- isolated Ta adatom on Rh(111) under 3% biaxial tensile strain: transition-state theory on r2SCAN+rVV10 with PBEsol's prefactor (remark: not checked against measurements; the slab's magnetism may be an artefact) single-path hopping rate in the most favourable direction at 25 °C 210000 s⁻¹, single-path hopping rate in the most favourable direction at 100 °C 5.4e+06 s⁻¹, single-path hopping rate in the most favourable direction at 250 °C 2.2e+08 s⁻¹, single-path hopping rate in the most favourable direction at 400 °C 1.7e+09 s⁻¹
- a single Pd adatom on Au(111): transition-state theory on PBEsol with r2SCAN+rVV10's prefactor (remark: the same calculation in r2SCAN+rVV10 missed its lab check on barriers; only a scale, as the barrier is under 3 kT) single-path hopping rate in the most favourable direction at 400 °C 2.2e+11 s⁻¹
- isolated Au adatom on Mo(110) under 3% biaxial tensile strain: transition-state theory on RPBE with r2SCAN+rVV10's prefactor (remark: not checked against measurements; only a scale, as the barrier is under 3 kT) single-path hopping rate in the most favourable direction at 400 °C 5.1e+10 s⁻¹
- a single W adatom on Cu(111) with Ti in a quarter of its top layer: transition-state theory on r2SCAN+rVV10 (remark: not checked against measurements; the adatom is metastable, as it's lower once it enters or rearranges the surface; the added element's arrangement is assumed) single-path hopping rate in the most favourable direction at 25 °C 3.2e+10 s⁻¹